DFT results

the gas-phase dissociation SiMe3(NH2)⁺ → SiMe2(NH2)⁺ + CH3 by ωB97M-V//ωB97X-D3(BJ) (remark: not checked against measurements) → dissociation energy at 0 K 0.74 eV
reaction CaCl⁺(g) → Ca(g) + Cl⁺(g) by ωB97M-V//ωB97X-D3(BJ) (remark: not checked against measurements) → dissociation energy at 0 K 11.16 eV